[DFT-PBEsol] HfSnSiGeO₈ in #119: isotropic aggregate VS = 3.699 km/s, ΘD (elastic) = 552.3 K
[DFT-PBEsol] TaMoS4, neutral Ta vacancy in a sheet, 36-atom cell: WF = 5.89 eV
[DFT-PBE] Zr₄Se₄TeS₃, sheet (remark: doubtful: the cell and its end members may not have kept one structure): E_mix (reference: ZrSeTe and ZrSeS sheets of the same type) = 2.813 meV atom⁻¹
[DFT (LDA)] red copper oxide in #224, (111) surface, thickness t = 5.0 Å: calculated minimum direct band gap = 0.902 eV [experiment: bulk Cu2O (Pn-3m): band gap = 2.1 eV (direct)]
[MACE-MPA-0 (machine-learned potential)] Pt₃Ni₅Ge₂Si₂ in #156: K0 = 141 GPa
[DFT-PBEsol] CdCuS2 in P3m1, (11-20) surface, 5.7 Å film: WF = 5.62 eV
[HSE06@PBE] Pb3SSe2 in P-3m1, (11-20) surface, 8.7 Å film: calculated E_gap = 1.83 eV
[DFT-PBEsol] monoclinic dilithium carbonate, (001) surface, thickness t = 11.2 Å: E_surf = 0.20 J m⁻²
[PBE+D3(BJ)] In₂SeS in #160, sheet, 4 ML (remark: doubtful): electron affinity (EA) = 5.17 eV
[DFT-PBEsol] VTaO₄ in #119: maximum site-projected spin moment = 1.440 μB
[LAK] Sr₂CaPbO in #123: volume = 27.0 Å³/atom
[DFT-PBE] Sn in P63/mmc, (0001) surface, 23.0 Å film, hydrogen-capped: z_max − z_min of the non-H nuclei in the slab = 20.03 angstrom, closest contact distance among atoms other than hydrogen = 2.862 angstrom
[r2SCAN+rVV10] orthorhombic tridymite (silicon(IV) oxide) in #20, (110) surface, thickness t = 4.4 Å: VBM depth below vacuum = 8.74 eV [experiment: SiO2 (amorphous): ionisation energy = 9.4 eV]
[PET-OMat-S (machine-learned potential)] NaInTe₂ in #140, (101) surface, thickness t = 8.1 Å: E_surf = 0.32 J m⁻²
[DFT-PBE] KInP₂S₇ in #5, neutral V_{S} (site 4 of 4), supercell of 33 atoms: mean outward NN displacement Δr around the defect = -0.310 angstrom, largest host-atom relaxation distance = 0.667 angstrom
[PBE+D3(BJ)] Hf₃S₄Se₂ in #8, sheet, 1 monolayer: formation energy from the elements = -1.48 eV/atom
[RPBE] Si₁₀C₈SnGe in #1 (remark: doubtful: it includes the strain energy of another functional's geometry): ΔH_mix relative to Si₅C₄Ge (Cm) and Si₅C₄Sn (Cm) = 1.859 meV atom⁻¹
[r2SCAN+D3(BJ)] Sn₇Si in #215, Sb_{Si}, 1 out of 4: substitution energy = -0.10 eV
[PET-OMat-S (machine-learned potential)] HfTi₂NbN₄ in #12: Hill shear modulus = 132.1 GPa, E_Hill = 339.5 GPa, ν_VRH = 0.285, speed of sound (longitudinal, polycrystalline) = 7.255 km/s, isotropic aggregate VS = 3.979 km/s, ΘD (elastic) = 602.7 K
[PBE+D3(BJ)] platinum diarsenide in #164, neutral As_{Pt}, supercell of 27 atoms: mean outward NN displacement Δr around the defect = 0.069 angstrom, largest host-atom relaxation distance = 0.119 angstrom
[MACE-MPA-0 (machine-learned potential)] Au₃In₂Ga₄ in #164: volume = 21.6 Å³/atom
[LAK] Ge₃Si₃N₈ in #5, S_{N} (site 2 of 4), 1 out of 16 (remark: doubtful: it includes the strain energy of another functional's geometry): substitution energy = 4.35 eV
[DFT-PBEsol] InAlSb2 in P3m1, (11-20) surface, 4.5 Å film: calculated minimum direct band gap = 1.420 eV
[PBE+D3(BJ)] MgCdS₂ in #156: calculated E_gap = 1.93 eV